DFT results

1. Ga4 Se7 Sr1 [Pmn2$_1$]: DFT-r2SCAN ε$_{elec}$ from r2SCAN 6.27